| compound | case | method | remark | result |
|---|---|---|---|---|
| clean Co(0001) surface | S atom (bonded to 2 H, and to 2 Co of the surface) of intact adsorbed H2S, coverage 1.19 per nm² | PBEsol ΔSCF on r2SCAN+rVV10 geometries | at best metastable, as a reacted form is lower | S 2p3/2 binding energy (referenced to the Fermi level, calibrated to one measured line) 163.97 eV |
| zinc-blende ZnS(110) with one H2S per top-layer Zn, one third dissociated to SH + H | surface S atom (bonded to 2 H; donating 2 H bonds to S; 1.9 Å above the adsorbate-free surface's top heavy atom) beside reacted EtSH (bonded to the surface, from which H2S came loose), coverage 0.82 per nm² | HSE06 ΔSCF on r2SCAN+rVV10 geometries | its lab check passed, but had no case like this; the surface is metastable, as it has a lower form; other products may be lower | S 2p3/2 binding energy (referenced to the vacuum level of the adsorbate-free surface, calibrated to one measured line) 168.18 eV; XPS chemical shift of S 2p3/2 from the substrate component 1.82 eV |
| fluorinated monoclinic HfO2(-111), with 18.3 F per nm² | S atom (bonded to 2 H, and to Hf of the surface) of intact adsorbed H2S, coverage 0.76 per nm² | r2SCAN ΔSCF on r2SCAN+rVV10 geometries | its lab check passed, but had no case like this; the surface is metastable, as it has a lower form; a bond of the surface opens | S 2p3/2 binding energy (referenced to the vacuum level of the adsorbate-free surface, calibrated to one measured line) 170.50 eV |